Simulation summary

According to DFT-PBEsol, a Ni substitutional in cubic Ta (Im-3m) (remark: this method missed its lab check) has an Ω_rel of -6.9 Å3, a dE_f/dε for biaxial strain in the (110) plane, tension positive of 86 meV/% and a ∂E_form/∂ε for [100] uniaxial loading with free lateral relaxation, tensile strain positive of 24 meV/%.
According to r2SCAN+rVV10, the reaction Al(acac)2* + F* + Sn(acac)2(g) → Al(acac)3* + SnF(acac)(g) at a top Al atom (originally bonded to 5 F) on α-AlF3(01-12) at the pentacoordinated surface site (1.92 nm² cell) (remark: not checked against measurements; a state may be metastable) has a ligand uptake energy (negative = exothermic) of 1.25 eV.
At the B3LYP-D4/C-PCM level, the third transition state in the aqueous cleavage of the Si-O bond of Si(OH)3-OSi(OH)3 (a cluster model of SiO2) by water (helped by NH4⁺) (3 further explicit waters, etchant at 1 mol/L, associative path; at this point: H transfer) shows an interatomic distance r(Si-O) for the bond to the departing group of 1.890 Å and a magnitude of the imaginary vibrational frequency of 579 cm^-1.
According to rev-vdW-DF2//r2SCAN+rVV10, the reaction Cl* + H* → HCl(g) (recombinative desorption) at an adatom and the nearest rest atom (Si-Cl and Ge-H) on otherwise clean Si(111)-2x2 adatom structure (1.54 nm² cell) (remark: r2SCAN+rVV10 missed its lab check on barriers) has a reaction barrier of 1.68 eV, a reverse activation barrier measured from the adsorbed final state of 0.07 eV and an overall kinetic barrier for reaction and desorption (largest cumulative climb between any state and a later one) of 1.92 eV.
At the RPBE//rev-vdW-DF2 level, SiH2I/Mo5Si3(110) (Si-terminated) (remark: the same calculation in rev-vdW-DF2 missed its lab check) shows a formation energy referenced to gas-phase SiH4, HI and H2 of -1.50 eV.
At the r2SCAN+rVV10 level, the removal of one surface atom as TiF4(g) on TiN(100) + 16.8 F/nm² (adsorbed on the bare surface) (0.71 nm² cell) (remark: not checked against measurements; a rebuilt layer, which a real surface needn't reach; an upper bound; the slab may be too thin) shows an energy of removal at the most favourable site found, using surface ligands where any are needed of 5.21 eV.
According to RPBE at r2SCAN's lattice, the N–Li complex (N_{O}–Li_{Zn}) in wurtzite ZnO (P63mc) (charge -1, C3v symmetry) has an interatomic distance d_N–Zn from the defect N, averaged over 3 adjacent Zn atoms of 1.911 Å and an interatomic distance d_Li–O from the defect Li, averaged over 3 adjacent O atoms of 1.899 Å.
According to scalar-relativistic MP2, the Zn–Y pair (neutral atoms, isolated) (lowest electronic state found, classical scattering by the repulsive part of the potential, by centre-of-mass energy) (remark: not checked against measurements; less sure, as one determinant describes the pair poorly) has a σMT(E = 100 eV) of 4.08 Å², a σMT(E = 300 eV) of 2.50 Å², a σMT(E = 1000 eV) of 1.39 Å² and a σMT(E = 3000 eV) of 0.740 Å².
At the DFT-PBEsol level, As replacing Al in wurtzite AlN (charge -2, As relaxed off the site) (remark: from a small supercell, whose images affect the defect strongly) shows an interatomic distance from As to each of its 2 nearest N among the neighbours of As and of its original site of 2.01 Å, a spring constant for stretching between arsenic and each of the 2 closest nitrogen atoms adjacent to it or to its initial position of 7.6 eV/Å², an As–N distance for the 3rd nearest N atom among the neighbors of As and of its initial site of 2.48 Å, an As–N stretching force constant for the 3rd nearest N among the neighbors of As and of its initial site of 1.2 eV/Å², an interatomic distance between As and the 4th nearest of the nitrogen atoms neighboring it or its starting position of 2.82 Å and a k_stretch(As–N) for the 4th closest N to As among those adjacent to it or to its initial site of 2.1 eV/Å².
At the DD-PBE0 on HSE06 geometries level, As on C's site next to a vacancy of C in C (Fd-3m) (charge +1, spin 1, about D3d symmetry, nucleus: C with 3 C at 1.51 to 1.54 Å and 1 As at 2.02 Å, with the most spin, mean of 6 alike) shows an isotropic ¹³C hyperfine coupling constant of 27.0 MHz, a dipolar ¹³C hyperfine coupling constant T (A∥ = a_iso + 2T) of 11.1 MHz and a net spin within the atom's Voronoi cell of 0.189 electrons.
According to HSE06 on r2SCAN+rVV10 geometries, a freestanding (110)-oriented tetragonal Hf0.5Zr0.5O2 (P42/nmc) thin film with a thickness of 4 cation layers (indexed on a 3.6 × 3.6 × 5.2 Å cell, Hf and Zr in alternate planes, with 2 × (O replaced by 2 F) on each face per 26 Å² cell) (remark: not checked against measurements; the film left that phase as it relaxed, and what it became depends on the search) has an area-normalized excess energy ΔE/2A (average of both faces, relative to the crystal and free HF and H2O at 0 K) of -1.613 J/m2, an energy with respect to the bulk monoclinic (P21/c) phase and isolated HF and H2O molecules at 0 K of -535.4 meV per cation and an absolute vacuum-level difference between the two surfaces of 0.00 eV.
According to transition-state theory on PBE0-D3(BJ), the gas-phase reaction SiH3(NHiPr) → SiH2 + iPrNH2 (remark: not checked against measurements; the saddle lies below the separated products) has a log10 of the high-pressure-limit rate constant in s⁻¹ at 200 °C of -17.2, a log10 of the high-pressure-limit rate constant in s⁻¹ at 300 °C of -11.9 and a log10 of the high-pressure-limit rate constant in s⁻¹ at 400 °C of -8.1.
According to LAK on r2SCAN geometries, a Zn atom (bonded to 6 O; 3.32 Å from the defect) at interstitial H (charge -1; as H on metal; nearest metals Zn at 1.6 Å, Ga at 2.6 Å, Ga at 2.7 Å, Ga at 3.1 Å and Ga at 3.1 Å) in amorphous 2:3:1 indium-gallium-zinc oxide (remark: such values missed their lab check; a learned potential made the glass; usually not the lowest form at this charge) has a C_Q (e²qQ/h) of ⁶⁷Zn of 23.3 MHz.
At the LC-ωPBE level, a near-interface Si dangling bond with three Si back-bonds at Al2O3/Si(001) (0.9 Å into the Si from interface 1, the upper (001) face of Si against Al2O3, total charge 0, reaction: Si• + H2O → Si-OH + H) (remark: one path at one site in one model; the bonds that change differ from those named; the released atom ends up bonded, not free; not checked against measurements) shows a transition-state energy relative to the isolated neutral dangling bond and gas-phase H2O of 0.48 eV and an EFS − E(DB⁰) − E(H2O, gas) of -1.81 eV.
According to DFT-r2SCAN, the H–Si complex (H_{i}–Si_{Ge}) in α-Ge (at the measured lattice, charge -1, C3v symmetry, atom: the defect's Si, with 1 H and 4 Ge as neighbours) (remark: the cell may be too small) has a largest eigenvalue of the on-site force-constant matrix (all other atoms held fixed) of 15.2 eV/Å², a self-force constant along the middle principal axis with the rest of the lattice frozen of 15.2 eV/Å² and an on-site IFC (softest axis, other atoms fixed) of 10.9 eV/Å².
According to PBEsol ΔSCF on r2SCAN+rVV10 geometries, a surface O atom (bonded to Si, and to Zr of the adsorbate; 0.3 Å below the adsorbate-free surface's top heavy atom) beside the adsorbed product of the step O-Zr(NMe2)3* + NH3 → O-Zr(NH2)(NMe2)2* + HNMe2 (earlier: Zr(NMe2)4 binds at O-H and loses NMe2 as HNMe2) on α-cristobalite SiO2(101) with 4.9 Q³ silanols/nm² (coverage 0.61 per nm²) (remark: its lab check passed, but had no case like this; the product may have lower forms) has an O 1s binding energy (referenced to the vacuum level of the adsorbate-free surface, calibrated to one measured line) of 536.32 eV and an O 1s chemical shift referenced to the substrate's own O 1s line of -1.63 eV.